Task: estimate the HSE06 on r²SCAN geometries result for a Zn atom (bonded to 4 O; 3.31 Å from the defect) at an O vacancy holding one H (charge -1; as H on metal; the missing O was bonded to 2 In, 1 Ga and 1 Zn; nearest metals In at 2.1 Å, Ga at 2.1 Å, Zn at 2.2 Å, In at 2.3 Å and Zn at 3.3 Å) in a-InGaZnO4 (remark: such values missed their lab check; a learned potential made the glass; it may ionize in a larger cell; metals trap two of the electrons, and in HSE06 such forms are almost never as stable as charge +1; the sign means little, as η is near 1).
Answer: ⁶⁷Zn quadrupolar coupling constant C_Q -18.0 MHz